At the B3LYP level, Zn$_{5}$Hg$_{2}$S$_{4}$Se$_{3}$ in R3m shows a computed band gap E$_{g}$ of 1.0 eV.